DFT results

Fe3 N1 in C222_1 by r²SCAN -> highest mode slope 4.7 cm-1/GPa, highest mode Gruneisen parameter 1.40, least Gruneisen parameter of modes from 50 cm-1 -0.5, bulk modulus 168 GPa; vs experiment: Fe3 N1 (ε, P6322): bulk modulus = 172 GPa